α-cristobalite SiO2(101) surface with 4.9 single silanols/nm², etch step (*O)SiF3 + HCl(g) → *OH + SiClF3(g) (HCl breaking the last Si-O back bond), 1.63 nm² cell by r2SCAN+rVV10 -> highest occupied level of the slab (before the step, relative to vacuum) -8.28 eV, lowest unoccupied level of the slab (before the step, relative to vacuum) -1.60 eV, highest occupied level of the slab (after the step, with any gaseous product gone, relative to vacuum) -8.32 eV, lowest unoccupied level of the slab (after the step, with any gaseous product gone, relative to vacuum) -1.60 eV
Si(100)-p(2×2) + 16.9 F/nm², adsorbed on the bare buckled-dimer surface, 1.18 nm² cell by r2SCAN+rVV10 (remark: a rebuilt layer, which a real surface needn't reach; this method missed its lab check on level shifts) -> highest occupied level of the slab (relative to vacuum) -6.84 eV, lowest unoccupied level of the slab (relative to vacuum) -5.27 eV
β-Si3N4(0001) with surface group densities of 6.0 nm⁻² for NH2 and 6.0 nm⁻² for NH, etch step (*N)2(*NH)SiF + HF(g) → (*N)2SiF2···*NH2 (HF adding across the Si-N back bond (to *NH); biaxially strained by -2%), 1.44 nm² cell by r2SCAN+rVV10 -> highest occupied level of the slab (before the step, relative to vacuum) -4.36 eV, lowest unoccupied level of the slab (before the step, relative to vacuum) -0.57 eV, change in the cell's outward dipole (at the transition state, from the surface before the step) -0.28 e Å